DFT results

Crystal, Space group, Case, Method, Remark, Result
rhombohedral indium gallium aluminum arsenide (In2Ga2AlAs5), "R3m, no. 160", "(0001) in-plane biaxial strain of +3%, no out-of-plane cell relaxation", GFN1-xTB (tight binding), -, "energy relative to the unstrained cell 16.40 meV/atom; mean in-plane stress, positive in tension 3.340 GPa"
ZrHfO4, P-4m2, +1% biaxial strain in the (001) plane, PET-MAD-S 1.6 (machine-learned potential), -, "energy relative to the unstrained cell 4.040 meV/atom; mean in-plane stress, positive in tension 5.696 GPa"
GeSi2N4, Cc, +1.6% uniaxial strain along [100], GFN1-xTB (tight binding), -, "energy relative to the unstrained cell 1.455 meV/atom; uniaxial stress, positive in tension 2.707 GPa"
monoclinic Mo3 Re1 S5 Se3, "Cm, no. 8", "(100) in-plane biaxial strain of +2.4%, no out-of-plane cell relaxation", PBE+D3(BJ), -, "energy relative to the unstrained cell 13.14 meV/atom; mean in-plane stress, positive in tension 4.663 GPa"
Ag3AuCu2Sn2, Amm2, "-2.25% biaxial strain in the (001) plane, other dimensions held", GGA-PBEsol, doubtful, energy relative to the unstrained cell 13.71 meV/atom
SiSn, P63mc, "+1% biaxial strain in the (0001) plane, other dimensions held", TPSS, -, "energy relative to the unstrained cell 2.515 meV/atom; mean in-plane stress, positive in tension 1.397 GPa"
CuAu-ordered InGaSb2, "P-4m2, no. 115", under biaxial strain of +1% in the (001) plane, GGA-PBEsol, -, "energy relative to the unstrained cell 1.227 meV/atom; mean in-plane stress, positive in tension 0.649 GPa"
orthorhombic Fe-Pt-Ni compound Fe2PtNi, "Pmmm, no. 47", under biaxial strain of +2% in the (001) plane, SevenNet-0 (machine-learned potential), -, "energy relative to the unstrained cell 6.359 meV/atom; mean in-plane stress, positive in tension 4.110 GPa"
Si5C3, P-43m, "+3% biaxial strain in the (001) plane, other dimensions held", non-SCC DFTB (tight binding), -, "energy relative to the unstrained cell 18.71 meV/atom; mean in-plane stress, positive in tension 6.897 GPa"
trigonal Cd1 Se1 Te1 Zn1, "P3m1, no. 156", under biaxial strain of +3% in the (10-10) plane, PBEsol+D3(BJ), doubtful: it includes the strain energy of another functional's geometry, energy relative to the unstrained cell 36.04 meV/atom
GeSi7, P-43m, -1.5% biaxial strain in the (001) plane, Tersoff (force field), -, "energy relative to the unstrained cell 4.348 meV/atom; mean in-plane stress, positive in tension -2.249 GPa"
MnCoNi6, P4/mmm, +4.5% biaxial strain in the (001) plane, MEAM (force field), -, "energy relative to the unstrained cell 27.75 meV/atom; mean in-plane stress, positive in tension 8.464 GPa"